First-principles data

ScAl7N8 (space group Cm), Cl_i, an ordered alloy
functional: DD-RSH-CAM
nearest-neighbour distance dNN of Cl (neighbour: N), charge +1: 1.65 angstrom